ordered Zn₀.₅Cd₀.₅Ga₂O₄ in C2/m | HISS | calculated E_gap 3.92 eV
ordered Ba₀.₈Sr₀.₂O in I4/m | GGA-PBEsol | minimum optical phonon frequency ω_min at the Γ point (imaginary modes negative) 52.14 cm⁻¹ | mean electronic dielectric constant ε∞ 4.226 | long-wavelength index of refraction (isotropic average) 2.056 | optical birefringence (extraordinary minus ordinary) 0.004